A neutral Ta interstitial in TaNbC in P3m1 (27-atom cell) was studied in GGA-PBE, where its DOS near E_F (about ±0.4 eV) equals 0.386 states/eV per atom. Within optB88-vdW, intermetallic TaTi in Pm-3m, #221 is found to have a DOS near E_F (about ±0.4 eV) of 1.808 states/eV per atom and an alloy formation energy referenced to the Im-3m phases of tantalum and titanium of 55.27 meV/atom. Within MS2, SrAg2Ga in R-3m (remark: doubtful) is found to have a DOS near E_F (about ±0.4 eV) of 0.451 states/eV per atom. Neutral v_La (12-fold site) in La8Te (lanthanum telluride) in P-62m, #189 (27 atoms per supercell) was studied in GGA-PBEsol, where its DOS near E_F (about ±0.4 eV) equals 1.427 states/eV per atom. Within vdW-DF, Ga_Al in Zr10Al3Sb3 (zirconium aluminum antimonide) in P-62m, #189 (on 1 of 6 sublattice sites) is found to have a DOS near E_F (about ±0.4 eV) of 0.659 states/eV per atom. As_Ge in ordered Ge0.125Si0.875 in R3, #146 (on 1 of 4 sublattice sites) was studied in GGA-PBE, where its DOS near E_F (about ±0.4 eV) equals 0.184 states/eV per atom. Within PBE+D3(BJ), neutral v_Hf in hafnium silicon telluride (HfSiTe) in P4/nmm, #129 (24 atoms per supercell) is found to have a DOS near E_F (about ±0.4 eV) of 0.383 states/eV per atom. In experiments on CoFe (Pm-3m), the ordered moment is 3 μB (CuZn type, for Fe, ordered state). B2 CoFe in Pm-3m, #221 was studied in GGA-PBEsol, where its DOS near E_F (about ±0.4 eV) equals 0.716 states/eV per atom, its spin polarization near the Fermi level equals -54.95 % and its largest local spin magnetic moment μ_spin equals 2.736 μ_B.